First-principles data

With PBE0-D3(BJ), we obtain for gaseous BH2(OH) a dipole moment μ of 1.53 D, a highest occupied molecular orbital eigenvalue, ε_HOMO of -8.88 eV, a computed energy difference between the LUMO and the HOMO of 8.33 eV, a zero-point energy (ZPE) of 93.1 kJ/mol, a standard molar entropy S°_m(298 K) of 230 J/(mol K) and a calculated harmonic wavenumber of the strongest IR absorption band of 2657 cm-1. With PBE0-D3(BJ), we obtain for gaseous PbBr2 a dipole moment μ of 4.11 D, a highest occupied molecular orbital eigenvalue, ε_HOMO of -7.81 eV, a computed energy difference between the LUMO and the HOMO of 4.61 eV, a zero-point energy (ZPE) of 2.9 kJ/mol, a standard molar entropy S°_m(298 K) of 335 J/(mol K) and a calculated harmonic wavenumber of the strongest IR absorption band of 207 cm-1. With PBE0-D3(BJ), we obtain for gaseous TiBr a dipole moment μ of 4.26 D, a highest occupied molecular orbital eigenvalue, ε_HOMO of -5.22 eV, a computed energy difference between the LUMO and the HOMO of 3.12 eV, a zero-point energy (ZPE) of 1.8 kJ/mol, a standard molar entropy S°_m(298 K) of 262 J/(mol K) and a calculated harmonic wavenumber of the strongest IR absorption band of 307 cm-1. With scalar-relativistic r2SCAN, we obtain for the isolated neutral Al–Co diatomic system (for the lowest state found, signed by the polarity of the cobalt end) an electric dipole moment μ(r = 1 Å) of 3.45 D, an electric dipole moment μ(r = 1.1 Å) of 2.72 D, an electric dipole moment μ(r = 1.2 Å) of 2.03 D, an electric dipole moment μ(r = 1.3 Å) of 1.44 D, an electric dipole moment μ(r = 1.4 Å) of -0.33 D and an electric dipole moment μ(r = 1.5 Å) of -0.16 D. With rev-vdW-DF2, we obtain for gaseous Pt(acac)2 (from the crystal with space group P-1, 1 formula unit per primitive cell) a molecular dipole moment of 0.00 D, a minimum harmonic wave number of 40 cm-1 and a Pt-O bond length (avg.) of 1.991 Å. With scalar-relativistic r2SCAN, we obtain for the isolated neutral F–Ge diatomic system (for the lowest state found, signed by the polarity of the germanium end) an electric dipole moment μ(r = 0.45 Å) of 1.45 D, an electric dipole moment μ(r = 0.5 Å) of 0.09 D, an electric dipole moment μ(r = 0.6 Å) of 0.70 D, an electric dipole moment μ(r = 0.7 Å) of -3.89 D, an electric dipole moment μ(r = 0.8 Å) of -3.45 D and an electric dipole moment μ(r = 0.9 Å) of -2.94 D. With scalar-relativistic r2SCAN, we obtain for the isolated neutral Na–Tc diatomic system (for the lowest state found, signed by the polarity of the technetium end) an electric dipole moment μ(r = 0.2 Å) of -0.66 D, an electric dipole moment μ(r = 0.25 Å) of 3.40 D, an electric dipole moment μ(r = 0.3 Å) of 3.68 D, an electric dipole moment μ(r = 0.35 Å) of 4.73 D, an electric dipole moment μ(r = 0.4 Å) of 5.83 D and an electric dipole moment μ(r = 0.45 Å) of 0.09 D. With ωB97M-V without VV10//ωB97X-D3(BJ), we obtain for gaseous GeCp(OH) (name: (cyclopentadienyl)(hydroxo)germanium) a molecular dipole moment of 1.22 D. With ωB97M-V without VV10//ωB97X-D3(BJ), we obtain for gaseous IrOBr2 (name: dibromooxoiridium) a molecular dipole moment of 0.57 D. With ωB97M-V without VV10//ωB97X-D3(BJ), we obtain for gaseous GeHI (name: iodogermylene) a molecular dipole moment of 1.71 D. Calculations on gaseous RhCp(CO)(py) (name: carbonyl(cyclopentadienyl)(pyridine)rhodium) with ωB97M-V without VV10//ωB97X-D3(BJ) yield a molecular dipole moment of 5.59 D. With ωB97M-V without VV10//ωB97X-D3(BJ), we obtain for gaseous Si(SiH3)Cl2 (name: dichloro(silyl)silicon) a molecular dipole moment of 1.55 D. With rev-vdW-DF2, we obtain for gaseous In2(tmeda)(Me)6 (from the crystal with space group P21/c, 2 formula units per primitive cell, hypothetical packing copied from the Ga analogue) a molecular dipole moment of 0.64 D, a minimum harmonic wave number of 6 cm-1, an In-C bond length (avg.) of 2.200 Å and an In-N bond length (avg.) of 2.480 Å. Calculations on gaseous GaMeF2 with PBE0-D3(BJ) yield a dipole moment μ of 3.67 D, a highest occupied molecular orbital eigenvalue, ε_HOMO of -9.67 eV, a computed energy difference between the LUMO and the HOMO of 8.56 eV, a zero-point energy (ZPE) of 105.4 kJ/mol, a standard molar entropy S°_m(298 K) of 327 J/(mol K) and a calculated harmonic wavenumber of the strongest IR absorption band of 696 cm-1. With PBE0-D3(BJ), we obtain for gaseous NiCl2(SMe2) a dipole moment μ of 5.73 D, a highest occupied molecular orbital eigenvalue, ε_HOMO of -7.52 eV, a computed energy difference between the LUMO and the HOMO of 4.23 eV, a zero-point energy (ZPE) of 209.9 kJ/mol, a standard molar entropy S°_m(298 K) of 435 J/(mol K) and a calculated harmonic wavenumber of the strongest IR absorption band of 451 cm-1. With ωB97M-V without VV10//ωB97X-D3(BJ), we obtain for gaseous RuBr (name: ruthenium monobromide) a molecular dipole moment of 5.30 D. Calculations on gaseous La(SH)2 (name: bis(sulfanyl)lanthanum) with ωB97M-V without VV10//ωB97X-D3(BJ) yield a molecular dipole moment of 4.84 D. Calculations on gaseous triplet Ru(PhEt)(SiH3)2 (PhEt: ethylbenzene) with ωB97X-D3(BJ) (remark: a species has a lower, rearranged form; a species is a high-lying triplet, not what would really form) yield a molecular dipole moment of 6.27 D. With scalar-relativistic r2SCAN, we obtain for the isolated neutral Fe–Zr diatomic system (for the lowest state found, signed by the polarity of the zirconium end) an electric dipole moment μ(r = 1.2 Å) of 1.37 D, an electric dipole moment μ(r = 1.3 Å) of 1.29 D, an electric dipole moment μ(r = 1.4 Å) of 1.31 D, an electric dipole moment μ(r = 1.5 Å) of 1.42 D, an electric dipole moment μ(r = 1.6 Å) of 1.57 D and an electric dipole moment μ(r = 1.8 Å) of 1.99 D. Calculations on the isolated neutral Al–Ga diatomic system (for the lowest state found, signed by the polarity of the gallium end) with scalar-relativistic r2SCAN yield an electric dipole moment μ(r = 0.2 Å) of -0.03 D, an electric dipole moment μ(r = 0.25 Å) of -5.39 D, an electric dipole moment μ(r = 0.3 Å) of -4.13 D, an electric dipole moment μ(r = 0.35 Å) of -1.08 D, an electric dipole moment μ(r = 0.4 Å) of 0.83 D and an electric dipole moment μ(r = 0.45 Å) of 1.40 D. With PBE0-D3(BJ), we obtain for gaseous ScCl (remark: a ground state's spin is unsure) a dipole moment μ of 3.46 D, a highest occupied molecular orbital eigenvalue, ε_HOMO of -4.97 eV, a computed energy difference between the LUMO and the HOMO of 2.84 eV, a zero-point energy (ZPE) of 2.5 kJ/mol, a standard molar entropy S°_m(298 K) of 235 J/(mol K) and a calculated harmonic wavenumber of the strongest IR absorption band of 422 cm-1. Calculations on gaseous SeMeBr (name: bromo(methyl)selenium) with ωB97M-V without VV10//ωB97X-D3(BJ) yield a molecular dipole moment of 2.05 D. Calculations on gaseous InMe(OtBu) (name: (tert-butoxo)(methyl)indium) with ωB97M-V without VV10//ωB97X-D3(BJ) yield a molecular dipole moment of 1.43 D. Calculations on the isolated neutral Ne–Ir diatomic system (for the lowest state found, signed by the polarity of the iridium end) with scalar-relativistic r2SCAN yield an electric dipole moment μ(r = 0.25 Å) of 1.61 D, an electric dipole moment μ(r = 0.3 Å) of 0.83 D, an electric dipole moment μ(r = 0.35 Å) of 0.33 D, an electric dipole moment μ(r = 0.4 Å) of -0.41 D, an electric dipole moment μ(r = 0.45 Å) of -1.82 D and an electric dipole moment μ(r = 0.5 Å) of -2.18 D.